Simulation summary

[r²SCAN-L] Mg2AuCu (Fm-3m): formation energy = -0.33 eV/atom
[HSE06 hybrid DFT] Ga3AlP3N (R3m) (remark: doubtful: it includes the strain energy of another functional's geometry): formation energy = -0.45 eV/atom
[DFT (PBEsol)] ordered Sc0.5In0.5N (Pmn21, orthorhombic): formation energy = -0.84 eV/atom
[DFT-LDA] CsLiZnSe2 (I-4m2, tetragonal) (remark: doubtful: it includes the strain energy of another functional's geometry): formation energy = -1.11 eV/atom
[DFT (PBEsol)] Ga4PN2Sb (Pm, monoclinic) (remark: doubtful: it relaxed to a cell whose proportions differ from the given one's by over 8%): formation energy = -0.16 eV/atom
[DFT (PBEsol)] La2AgIn3 (Cm, monoclinic): formation energy = -0.52 eV/atom
[r²SCAN+rVV10] AuInTe2 (I-42d, tetragonal) (remark: doubtful: it includes the strain energy of another functional's geometry): formation energy = -0.25 eV/atom
[r²SCAN+SOC] Sn2GePb5 (R3m): formation energy = 0.15 eV/atom